DFT results

At the GGA-PBEsol level, B1 SrSe shows a calculated energy band gap of 2.04 eV. As measured, it has an optical gap of 3.73 eV (NaCl type, 300 K, absorption edge).
At the HSE06@PBE level, ordered Mg0.5Zn0.5Se (No. 156) shows a calculated energy band gap of 2.65 eV.
At the r²SCAN level, NaCdSi (P4/nmm) shows a calculated energy band gap of 0.00 eV.
According to GGA-PBE, ScF3 (No. 221) has a calculated energy band gap of 6.18 eV.